Simulation summary

r²SCAN+rVV10 run on Na5BaI7 (0 1 1) surface (No. 63) finished: surface energy σ = 0.28 J m-2
r²SCAN+rVV10 run on Ta3Al2N (1 1 0) surface (No. 213) finished: surface energy σ = 2.62 J m-2